Calculated properties

polar Pca2₁ phase of HfO$_2$ with 6.25 cat.% Nb and N on 3.12% of anion sites, fully relaxed, one Hf$_{30}$Nb$_2$O$_{62}$N$_2$ SQS, uniform switching through the tetragonal P4_2/nmc structure by DFT (r2SCAN) (remark: the same calculation in r2SCAN+rVV10 missed its lab check; the tetragonal structure is distorted; real films switch at far lower fields) => homogeneous-switching coercive field from the path's steepest slope, forward 15.8 MV/cm, homogeneous-switching coercive field from the path's steepest slope, backward 18.8 MV/cm
Cd-substituted polar orthorhombic ZrO$_2$ with Cd on 3.12% of cation sites and 1.56% of the O sites vacant to compensate it, fully relaxed, one Zr$_{31}$CdO$_{63}$ SQS, uniform switching through the tetragonal P4_2/nmc structure by DFT-LDA (remark: the same calculation in r2SCAN+rVV10 missed its lab check; real films switch at far lower fields) => homogeneous-switching coercive field from the path's steepest slope, forward 8.1 MV/cm, homogeneous-switching coercive field from the path's steepest slope, backward 7.0 MV/cm
Pca21-phase ZrO$_2$ doped with 6.25% Gd and 3.12% Ge (cation-site basis) and containing 1.56% compensating O vacancies (O-site basis), unstressed, a single quasi-random Zr$_{29}$Gd$_2$GeO$_{63}$ supercell, uniform P reversal in which polar and spacer layers trade places by DFT (r2SCAN) (remark: the same calculation in r2SCAN+rVV10 missed its lab check; real films switch at far lower fields) => homogeneous-switching coercive field from the path's steepest slope, forward 7.3 MV/cm, homogeneous-switching coercive field from the path's steepest slope, backward 4.7 MV/cm
Sr-substituted polar orthorhombic ZrO$_2$ with Sr on 3.12% of cation sites and 1.56% of the O sites vacant to compensate it, (111) epitaxial film, biaxial strain of +2%, alloy modelled by one Zr$_{31}$SrO$_{63}$ SQS, spatially uniform switching where the spacer layers turn polar and the polar layers turn into spacers by DFT (r2SCAN) (remark: the same calculation in r2SCAN+rVV10 missed its lab check; real films switch at far lower fields) => homogeneous-switching coercive field from the path's steepest slope, forward 5.2 MV/cm, homogeneous-switching coercive field from the path's steepest slope, backward 5.5 MV/cm